Calculations on CoCu8NiPt4 (No. 10) with PET-OMat-S (machine-learned potential) yield a S-wave velocity of the polycrystalline material of 2.358 km/s and a ΘD (elastic) of 334.3 K.